With r²SCAN, we obtain for CaSnO2S in P4mm a polaron mass for holes of 3.0 m_0. With r2SCAN+rVV10 and r2SCAN, we obtain for Sr2P7I in #198 a polaron mass for holes of 4.5 m_0. With r2SCAN+rVV10 and r2SCAN, we obtain for Sr2ZnAs2 in #72 a polaron mass for holes of 0.62 m_0. With r²SCAN, we obtain for Ca2ZnAs2 in #36 a polaron mass for holes of 0.49 m_0. Calculations on CuZn2GaTe4 in #121 with r2SCAN+rVV10 and r2SCAN yield a polaron mass for holes of 0.47 m_0. With r2SCAN+rVV10 and r2SCAN, we obtain for BeCdSn2As4 in #82 a polaron mass for holes of 0.29 m_0. With r²SCAN, we obtain for TiTaSbO6 in #2 a polaron mass for holes of 3.3 m_0. With r²SCAN, we obtain for Nb3Sb2Te5 in #217 a polaron mass for holes of 1.7 m_0. Calculations on BaGaSbS4 in #11 with r2SCAN+rVV10 and r2SCAN yield a polaron mass for holes of 3.7 m_0. With r²SCAN, we obtain for La2ScGaO6 in #14 a polaron mass for holes of 3.1 m_0. Calculations on K4CdAs2 in R-3m with r2SCAN+rVV10 and r2SCAN yield a polaron mass for holes of 6.1 m_0. With r²SCAN, we obtain for Zn5Se4S in R3m a polaron mass for holes of 0.91 m_0. With r²SCAN, we obtain for CuAlTeSe in #9 a polaron mass for holes of 0.53 m_0. With r²SCAN, we obtain for MgZnSi2As4 in #82 a polaron mass for holes of 0.34 m_0. Calculations on β-ThCl4 with r2SCAN+rVV10 and r2SCAN yield a polaron mass for holes of 3.2 m_0. Calculations on TeO2 in Ima2 with r²SCAN yield a polaron mass for holes of 7.0 m_0. Calculations on InGaAlSb3 in #44 with r2SCAN+rVV10 and r2SCAN yield a polaron mass for holes of 0.24 m_0. With r²SCAN, we obtain for Cu2CdSiSe3S in Cm a polaron mass for holes of 0.94 m_0. With r²SCAN, we obtain for LiTlO2 in #141 a polaron mass for holes of 3.6 m_0. With r2SCAN+rVV10 and r2SCAN, we obtain for AgInGeS4 in #82 a polaron mass for holes of 2.1 m_0. With r²SCAN, we obtain for half-Heusler TiPdSn in #216 a polaron mass for holes of 1.3 m_0. With r2SCAN+rVV10 and r2SCAN, we obtain for Ag2InGaTe4 in I-4 a polaron mass for holes of 0.31 m_0. Calculations on SrSb2O6 in P63/mcm with r²SCAN yield a polaron mass for holes of 7.5 m_0. Calculations on BaSrBiSbO6 in #146 with r²SCAN yield a polaron mass for holes of 2.8 m_0. Calculations on MgGa2TiO6 in #146 with r²SCAN yield a polaron mass for holes of 12 m_0. With r²SCAN, we obtain for Th2N2Se in #164 a polaron mass for holes of 1.5 m_0. With r²SCAN, we obtain for rhombohedral BiAlO3 a polaron mass for holes of 6.7 m_0. With r²SCAN, we obtain for CuZnGaSe3 in Cm a polaron mass for holes of 0.57 m_0. With r2SCAN+rVV10 and r2SCAN, we obtain for SnPO3F in P21/c a polaron mass for holes of 6.0 m_0. With r²SCAN, we obtain for Zr2Ni2AlBi in #122 a polaron mass for holes of 2.1 m_0. Calculations on SiPN3 in #4 with r²SCAN yield a polaron mass for holes of 3.3 m_0. With r²SCAN, we obtain for NaCdSbS3 in #15 a polaron mass for holes of 2.4 m_0.